| formula | symmetry | case | method | remark | result |
|---|---|---|---|---|---|
| monoclinic HfO2 | P21/c | Nb on Hf's site next to interstitial F, charge -1, spin 1/2, about C1 symmetry, nucleus: Hf with 7 O at 2.05 to 2.26 Å, 3.42 Å from the atom with the most spin | PBEsol on HSE06 geometries | - | net spin on the atom (in its Voronoi cell) 0.012 electrons |
| corundum (Al₂O₃) | - | Cuᵢ–Ga_{Al} complex, charge +2, spin 1/2, about C1 symmetry, nucleus: O with 4 Al at 1.89 to 2.10 Å and 1 Cu at 2.00 Å, 2.0 Å from the atom with the most spin | PBEsol on HSE06 geometries | - | isotropic ¹⁷O hyperfine coupling a -14.3 MHz; axial ¹⁷O hyperfine coupling b (A∥ = a + 2b) -10.2 MHz; quadrupole coupling eQVzz/h of ¹⁷O 1.88 MHz; net spin on the atom (in its Voronoi cell) 0.054 electrons |
| amorphous indium gallium zinc oxide with an atomic ratio of In:Ga:Zn = 2:1:3 | - | O atom (bonded to 1 In and 3 Zn; 2.68 Å from the defect) at interstitial H (charge -1; as a hydroxyl; nearest metals Zn at 2.3 Å, Zn at 2.4 Å, Zn at 2.5 Å, Zn at 2.6 Å and In at 2.8 Å) | HSE06 on r2SCAN geometries | such values missed their lab check; a learned potential made the glass; metals trap two of the electrons, and in HSE06 such forms are almost never as stable as charge +1; includes a lasting rearrangement of the glass | quadrupole coupling C_Q of ¹⁷O -1.33 MHz |
| shorted FeCAP made of (001)-oriented Pca21 Hf₀.₅Zr₀.₅O₂ and W(110) electrodes | - | 8 cation planes thick, ordered alloy, bcc W strained to fit the film, abrupt single-domain model, polarization counted from cubic fluorite, with Ru in place of the metal of the electrode's first plane at its top interface, polarized toward the top interface, at the interface that the polarization points away from | r2SCAN+rVV10 | not checked against measurements; an electrode reconstructed | areal density of contacts from the film's Hf to the electrode's W 13.9 per nm²; shortest length of contacts from the film's Hf to the electrode's W 2.95 Å; mean length of contacts from the film's Hf to the electrode's W 3.49 Å |
| Ru1 Si1 | Pm3̄m | shear plane (110), shear direction [11̄1], remaining stresses zero | r2SCAN | - | shear modulus (at small strain) 128 GPa |
| Hf1 O4 Si1 | I4₁/amd | Fe_{Hf}, total magnetic moment 5 μB for q = -1 and 4 μB for q = -2 | DD-r2SCAN | such barriers missed their lab check, and real ones can be far lower | classical capture barrier from the configuration-coordinate curves (electron capture at charge -1) 2.15 eV; Marcus capture barrier (electron capture at charge -1) 1.99 eV |
| single Os adatom on diamond(111):H with every top C atom bearing one H | - | - | r2SCAN+rVV10 | this method missed its lab check on barriers; the adatom is metastable, as it's lower once it enters or rearranges the surface; it may sink or react before it hops; it has partly or wholly broken a bond of the surface; assumes that the spin changes freely along the path | hopping diffusion barrier in the easiest direction 0.611 eV |
| C1 Ta1 | Fm3̄m | Sn_{Ta} | RPBE on r2SCAN geometries | not checked against measurements | solution energy (against bulk Sn and bulk Ta) 5.58 eV |